First-principles data

InAlAsSb in Pm, #6, point defect P_Sb (next to 1 Al and 3 In), substituted fraction x = 1/6
functional: HSE
calculated widest gap near the Fermi level: 1.106 eV
calculated gap between filled and empty levels: 1.106 eV